Computed values

| Compound | Symmetry | Functional | Mean atomic volume [Å^3/atom] |
|---|---|---|---|
| Ca2Mg2HfScGe4 | Amm2, No. 38 | PET-MAD-S 1.6 (machine-learned potential) | 21.0 |